{"compound": "BaMgTaN3", "space_group": "Cmcm", "method": "r2SCAN", "net spin moment [Bohr magnetons per atom]": 0.00}
{"compound": "Pd5As2Se8", "space_group": "C2/c", "system": "temperature: 600, bands: hse06, doping: 19", "method": "Boltzmann transport at a constant relaxation time (r2SCAN's bands fitted to HSE06's, with spin-orbit coupling)", "p-type Seebeck coefficient S (10¹⁹ cm⁻³, 600 K, CRTA) [μV K⁻¹]": 463, "transport effective mass at a hole density of 10¹⁹ cm⁻³ and 600 K [m0]": 2.69, "Fermi surface complexity factor at a hole concentration of 10¹⁹ cm⁻³ and 600 K": 0.6, "(S²σ)_max for hole doping (CRTA, τ = 10 fs, T = 600 K) [μW/(cm K²)]": 9.2, "(S²σ)_max for hole doping along the highest-PF axis (CRTA, τ = 10 fs, T = 600 K) [μW/(cm K²)]": 15.0, "p-type power factor anisotropy at 600 K (best-axis peak over worst-axis value at the same doping)": 25.8}
{"compound": "Li3Ti4O8", "space_group": "P-4m2", "method": "PBEsol", "E_form [eV per atom]": -2.81}
{"compound": "Nb2Ge", "space_group": "I4/mmm", "method": "PBEsol", "net spin moment [Bohr magnetons per atom]": 0.00}